DFT results

When ordered Sn0.5Ge0.5Te0.5Se0.5 (space group Cm, no. 8) is calculated with PW91 (remark: doubtful: it includes the strain energy of another functional's geometry), the energy of mixing from SnGeTe2 and SnGeSe2 in the Cm structure is 12.05 meV/atom.